DFT results

Crystal  Symmetry  Method  Result
Na2Y3Te4O12Cl3  C2/c, monoclinic  r2SCAN meta-GGA  electrons per atom (filled shells, Y 4d) 1.1; band centre from the valence band top (filled shells, Y 4d) -3.02 eV; electrons per atom (filled shells, Te 5s) 1.3; band centre from the valence band top (filled shells, Te 5s) -8.08 eV; electrons per atom (filled shells, Te 5p) 1.9; band centre from the valence band top (filled shells, Te 5p) -4.02 eV
BaMg2Ge  P4/nmm  r2SCAN meta-GGA  interband ε2 (3 eV) 14; interband ε2 (5 eV) 4.8
monoclinic samarium orthophosphate  -  r2SCAN shifted to the HSE06 gap  refractive index at long wavelengths 1.78; electronic permittivity 3.17; refractive index at 589 nm 1.80; birefringence at long wavelengths 0.050; birefringence at 589 nm 0.053; Abbe number 68
TiCr2S4  C2/m, monoclinic  r2SCAN meta-GGA  resistivity times mean free path along worst axis 264 ×10⁻¹⁶ Ω m²; spin polarisation of current 7 %
PbC10N2H8Br2  C2/m, monoclinic  r2SCAN+rVV10  hole mass (at 15° from c) 1.3 m_e; hole mass (along b) 5.3 m_e; hole mass (at 15° from the normal to the bc plane) 7.4 m_e
RuRhAcO6  P312, trigonal  r2SCAN meta-GGA  states at the Fermi level 0.15 per eV per atom
CuMgSi4O10  P4/ncc  HSE06 hybrid DFT  theoretical least direct gap 5.02 eV
AlPt4Mg2Y  R-3m, rhombohedral  r2SCAN meta-GGA  elastic constant (C11) 213 GPa; elastic constant (C12) 109 GPa; elastic constant (C13) 97.0 GPa; elastic constant (C33) 124 GPa; elastic constant (C44) 28.8 GPa; elastic constant (C14) -19.7 GPa
AuHf7C5  Cmcm, orthorhombic  r2SCAN meta-GGA  plasma frequency 3.07 eV; rms Fermi velocity 4.54 ×10⁵ m/s; resistivity times mean free path 25.5 ×10⁻¹⁶ Ω m²; lowest plasma frequency 1.94 eV; highest plasma frequency 4.09 eV; resistivity times mean free path along best axis 15.5 ×10⁻¹⁶ Ω m²
Ti3PS3  I4132  r2SCAN meta-GGA  field gradient Vzz (S) 3.20 ×10²¹ V/m²; field gradient's asymmetry (S) 0.28; quadrupole coupling size (S) 5.37 MHz; highest NQR line (S) 2.72 MHz
LiGa2SbO6  C2/c  r2SCAN shifted to the HSE06 gap  refractive index at 589 nm (along b) 1.86; refractive index at 589 nm (at 23° from a) 1.86; refractive index at 589 nm (at 31° from c) 1.89
goosecreekite (CaAl2Si6O16·5H2O)  -  r2SCAN meta-GGA  electron density of states mass 0.52 m_e; effective density of conduction states at 300 K 9.5e+18 per cm³; distance to the next conduction band 0.37 eV; hole mass 17 m_e; hole density of states mass 10 m_e; effective density of valence states at 300 K 8.1e+20 per cm³
InCs3Cl4  Cmcm, orthorhombic  r2SCAN+rVV10  electrons per atom (filled shells, Cs 5p) 6.0; band centre from the valence band top (filled shells, Cs 5p) -7.59 eV; electrons per atom (filled shells, In 5s) 1.8; band centre from the valence band top (filled shells, In 5s) -2.33 eV; electrons per atom (filled shells, In 5p) 1.0; electrons per atom (filled shells, Cl 3p) 5.7
AgPt9Zr2  P4/mmm, tetragonal  r2SCAN meta-GGA  absorption of a small sphere in water (400 to 700 nm) 10 μm²/μm³; absorption of a small sphere in water (700 to 1350 nm) 3.8 μm²/μm³
ZnCu3Pt4  I4/mmm, tetragonal  r2SCAN meta-GGA  states at the Fermi level per eV per atom of its element (Pt 5d) 0.40; states at the Fermi level per eV per atom of its element (Cu 3d) 0.21; states at the Fermi level per eV per atom of its element (Zn 3d) 0.008
La2PdCu3Al4  P-4m2  r2SCAN meta-GGA  elastic constant (C11) 152 GPa; elastic constant (C12) 44.6 GPa; elastic constant (C13) 78.9 GPa; elastic constant (C33) 107 GPa; elastic constant (C44) 35.9 GPa; elastic constant (C66) 28.0 GPa
Al2AuZr2  P4/mbm, tetragonal  r2SCAN meta-GGA  theoretical band gap 0.00 eV
Sr6N3Br2Cl  P-3m1, trigonal  r2SCAN meta-GGA  electron density of states mass 1.3 m_e; effective density of conduction states at 300 K 3.8e+19 per cm³; distance to the next conduction band 0.10 eV; hole mass 15 m_e; hole density of states mass 29 m_e; effective density of valence states at 300 K 3.9e+21 per cm³
NiRhGe2  Pmc21  r2SCAN meta-GGA  mean Bader charge (Ni) -0.13 e; mean Bader charge (Rh) -0.44 e; mean Bader charge (Ge) 0.29 e
SnHoGe  Cmcm, orthorhombic  r2SCAN meta-GGA  width of hyperbolic range 0.00 eV; mean interband ε2 from 800 to 2500 nm 30
PtPdNi2  P4/mmm, tetragonal  r2SCAN meta-GGA  field gradient Vzz (Ni) 3.28 ×10²¹ V/m²; field gradient's asymmetry (Ni) 0.57; quadrupole coupling size (Ni) 12.8 MHz; highest NQR line (Ni) 6.76 MHz; field gradient Vzz (Pd) 2.23 ×10²¹ V/m²; field gradient's asymmetry (Pd) 0.00
La2Se5  Cmcm, orthorhombic  r2SCAN+rVV10  absorption of a small sphere in water (400 to 700 nm) 32 μm²/μm³; absorption of a small sphere in water (700 to 1350 nm) 1.8 μm²/μm³
CuBrCl4  C2/c, monoclinic  HSE06 hybrid DFT  theoretical band gap 1.21 eV
GaNb6C4  Cmcm, orthorhombic  r2SCAN meta-GGA  resistivity times mean free path along worst axis 27.6 ×10⁻¹⁶ Ω m²